Simulation summary

Formula & Space group & System & Method & Remark & Result \\
\hline
wurtzite AlN & P63mc & Mg_Al–H_i complex, charge -1, spin 1/2, about Cs symmetry, nucleus: N with 4 Al at 1.87 to 1.92 Å and 1 H at 2.14 Å, 2.14 Å from the atom with the most spin & r2SCAN on HSE06 geometries & this charge is never the stable one; in a test radical the isotropic part was over 25% off the all-electron value & ¹⁴N isotropic hyperfine coupling constant 12.4 MHz; nitrogen-14 anisotropic hyperfine parameter (A∥ − a)/2 2.96 MHz \\
hexagonal GaN & - & In_Ga–V_Ga complex, charge -1, spin 1, about Cs symmetry, nucleus: N with 2 Ga at 1.85 Å and 1 In at 2.04 Å, 3.3 Å from the atom with the most spin & PBEsol on HSE06 geometries & - & ¹⁴N isotropic hyperfine coupling constant 8.47 MHz; nitrogen-14 anisotropic hyperfine parameter (A∥ − a)/2 4.18 MHz; ¹⁴N quadrupole coupling constant e²qQ/h -1.12 MHz; N↑ − N↓ in the atom's Voronoi cell 0.198 electrons \\
h-BN & P63/mmc & Si_B–V_B complex, at the measured lattice, charge -1, spin 1/2, about C1 symmetry, nucleus: N with 2 B at 1.40 Å, with the most spin & r2SCAN on HSE06 geometries & in a test radical the isotropic part was over 25% off the all-electron value & ¹⁴N isotropic hyperfine coupling constant 110 MHz; nitrogen-14 anisotropic hyperfine parameter (A∥ − a)/2 29.6 MHz \\
beta-N4Si3 & - & Cd_Si, charge -1, spin 1/2, about Cs symmetry, nucleus: N with 2 Si at 1.73 Å and 1 Cd at 2.14 Å, with the most spin & DD-PBE0 on HSE06 geometries & - & ¹⁴N isotropic hyperfine coupling constant 25.9 MHz; nitrogen-14 anisotropic hyperfine parameter (A∥ − a)/2 36.5 MHz; ¹⁴N quadrupole coupling constant e²qQ/h 4.83 MHz; N↑ − N↓ in the atom's Voronoi cell 0.752 electrons \\